When SrBaSb (I4/mmm) is calculated with PET-MAD-S 1.6 (machine-learned potential), the volume is 39.4 Å³ per atom.